Computed values

[r2SCAN] Y3PtGe3 (C2/m): density of states at the Fermi level = 0.49 per eV per atom
[r2SCAN] strontium copper arsenide Sr7Cu44As23 (No. 225): density of states at the Fermi level = 0.34 per eV per atom